Compound; Symmetry; System; Functional; Calculated minimum direct energy gap [eV]
ordered Ge2.5Si0.5N4; Pm; +1.2% shear, axes [010] and [001]; HSE06@PBE; 3.725
cubic K2TeBr6; Fm-3m; -; r2SCAN meta-GGA; 2.384